Computed values

Within r2SCAN+rVV10, an O atom (in C2HF3O2; bonded to C, and to Si of the surface) of reacted CF3COOH (turned into C3H4F3O2 (with CH3 from the slab, on Si)) on α-cristobalite SiO2(101) with 2.4 OSiMe3 and 2.4 OH per nm² (coverage 0.61 per nm²) (remark: one of several forms of this termination; other products may be lower) is found to have an interatomic distance between bonded O and C atoms of 1.40 Å, an O–Si bond length to the surface of 1.66 Å and a Δz above the uppermost heavy atom of the adsorbate-free surface of -1.1 Å.

Within ωB97M-V/SMD//B3LYP-D4, the fourth transition state in the aqueous cleavage of the Si-N bond of Si(NH2)F2-NHSiH3 (a cluster model of silicon nitride) by HF (3 further explicit waters, etchant at 1 mol/L, associative path; at this point: Si-N breaks) is found to have a Si-N WBO (bond to leaving group) of 0.05, an intrinsic atomic orbital partial charge on the central silicon atom of 2.00 e and an IAO partial charge of the leaving nitrogen atom of -1.02 e.

The mean line of the regular O atoms 3 to 5.5 Å from the metal in the amorphous SiO2 in a stack of amorphous HfO2/amorphous SiO2 stack sandwiched between TiN(001) electrodes with 1.7 additional oxygen atoms/nm² was studied in PBEsol on r2SCAN geometries (remark: one small model of the interface), where its standard deviation of the initial-state O 1s core-level shift across atoms equals 0.30 eV.

Within PBE0-D3(BJ), gaseous As(CF3)3 is found to have a μ of 1.31 D, a HOMO energy, E_HOMO of -9.07 eV, a computed HOMO–LUMO gap of 7.85 eV, an E_ZPE of 112.9 kJ/mol, a standard molar entropy at 298 K of 476 J/(mol K) and a calculated harmonic wavenumber of the strongest IR absorption band of 1119 cm⁻¹.

Within HSE06, interstitial H near the interface of SiO2 on Si0.75Ge0.25(001) strained to Si (0.9 Å into the Si0.75Ge0.25 from interface 2, bonded to 2 Si at charge +1, bonded to 1 Si at charge -1, Fermi level at the VBM of Si0.75Ge0.25, against H2 molecules) (remark: one site in one model; not checked against measurements) is found to have an E^f (q = +1) of 0.75 eV, an E^f (q = 0) of 1.51 eV and an E^f (q = -1) of 1.93 eV.

Within HSE06 on r2SCAN+rVV10 geometries, a parallel bilayer of BN in Ab Bc stacking (at +4% biaxial strain, sites lettered from the bottom, anions in capitals) (remark: not checked against measurements) is found to have a computed band gap of 5.6 eV.

An O atom (bonded to 1 In and 3 Zn; 3.56 Å from the defect) at interstitial H (charge +1; as a hydroxyl; nearest metals Zn at 2.4 Å, Zn at 2.6 Å, Zn at 2.6 Å, In at 2.7 Å and Zn at 2.8 Å) in In-Zn-O in the amorphous phase (In:Zn at. ratio 1:2) was studied in LAK on r2SCAN geometries (remark: such values missed their lab check; a learned potential made the glass), where its oxygen-17 quadrupolar coupling C_Q equals 2.86 MHz.

HCOOH(ads) on a-InGaZnO4, OH site density 6.9 /nm² (adsorbed as the whole molecule, 0.86 per square nanometre) was studied in HSE06-D3//r2SCAN+rVV10 (remark: not checked against measurements; one small patch, and a learned potential made the glass; the surface is metastable, as it has a lower form), where its electronic adsorption energy ΔE_ads, exothermic negative equals -1.08 eV.

Within RPBE + harmonic transition-state theory on rescaled r2SCAN geometries and vibrations, diffusion of interstitial fluorine in ruthenium monosilicide (Pm-3m) (remark: not checked against measurements; most of the impurity would be trapped at vacancies, so a measured diffusivity would be lower) is found to have a log10 of the diffusion coefficient in m²/s at 100 °C of -14.7, a log10 of the diffusion coefficient in m²/s at 400 °C of -11.1, a log10 of the diffusion coefficient in m²/s at 800 °C of -9.5, an Arrhenius activation energy E_a of diffusion at 400 °C of 0.60 eV and a log10 D_0 (D_0 in m²/s, T = 400 °C) of -6.7.

Within r2SCAN+rVV10, the reaction H2 → H* + H* on W (110), bare (1.13 nm² supercell) (remark: this method missed its lab check on barriers; the adsorbed molecule has a nearly broken bond) is found to have an activation energy E_a referenced to the adsorbed state of 0.03 eV.

Within ωB97M-V//PBE0-D3(BJ), the gas-phase reaction Ir(C5Me5)(chd) → Ir(chd) + C5Me5 (chd: 1,3-cyclohexadiene) (remark: not checked against measurements) is found to have a BDE at 298 K of 532.6 kJ/mol, a ΔG_r at 298 K and 1 bar of 461 kJ/mol, a ΔG_r at 500 K and 1 bar of 412 kJ/mol and a ΔG_r at 700 K and 1 bar of 364 kJ/mol.

Within PBEsol, ZrB2 (P6/mmm) (AlB2-type structure, in shear on (11-22) along [11-2-3], other stresses relaxed) (remark: the same calculation in r2SCAN missed its lab check; in r2SCAN an instability sets in before the peak) is found to have an ideal shear strength (first maximum of the true stress) of 47.0 GPa.